r²SCAN gives ordered Mg0.75Zn0.25O (P-6m2) (+1% uniaxial strain parallel to [11-20]) a theoretical lowest direct band-gap energy E_dir of 3.285 eV.

r²SCAN gives Rb4GaI5 (I4) a theoretical lowest direct band-gap energy E_dir of 3.646 eV.

HSEsol gives S2 Se4 Sn2 Zr1 (P3m1) (+1.2% uniaxial strain parallel to [0001]) a theoretical lowest direct band-gap energy E_dir of 1.565 eV.

rev-vdW-DF2 predicts that ZrOSe (P4/nmm) (on the lattice of ZrOS) has a theoretical lowest direct band-gap energy E_dir of 0.247 eV.

HSE06 gives CsKSb2SSe3 (P1) (-2.25% biaxial strain in the (001) plane, other dimensions held) a theoretical lowest direct band-gap energy E_dir of 2.330 eV.

DD-RSH-CAM predicts that Sb1 Sc1 Se3 (P21/m) (uniaxial ε_[100] = +2%, ε_⊥ = 0) has a theoretical lowest direct band-gap energy E_dir of 1.594 eV.

PBEsol+D3 gives Al3PSb2 (Imm2) (+1.5% biaxial strain in the (001) plane) a theoretical lowest direct band-gap energy E_dir of 0.858 eV.

PBEsol+D3(BJ) gives Cs2Na2STe (P4mm) a theoretical lowest direct band-gap energy E_dir of 2.398 eV.